Computed values

Compound & System & Theory & Remark & Log10 of the forward rate constant in s⁻¹ (200 °C) & Log10 of the forward rate constant in s⁻¹ (300 °C) & Log10 of the forward rate constant in s⁻¹ (400 °C) & Log10 of the backward rate constant in s⁻¹ (300 °C, per site at unit coverages) & Log10 of the reaction probability per collision from the gas (300 °C) \\
\hline
reaction Ru(acac)2(CO)2* → Ru(acac)(CO)2* + acac* on Ru(10-15) & acac: acetylacetonate & harmonic transition-state theory on rev-vdW-DF2 & this method missed its lab check on barriers; DFT didn't follow the whole path & 12.2 & 12.2 & 12.3 & -14.5 & 0.0 \\
Mo(CH$_2$CHCHCH$_2$)$_3$(a) → Mo(CH$_2$CHCHCH$_2$)$_2$(a) + CH$_2$CHCHCH$_2$(a) on the molybdenum (110) surface & - & harmonic transition-state theory on RPBE//rev-vdW-DF2 & the barrier may be far too high, as the path may not begin at the reactant's lowest pose; no saddle, as the path falls straight to the products & 2.4 & 4.1 & 5.3 & -4.9 & 0.0 \\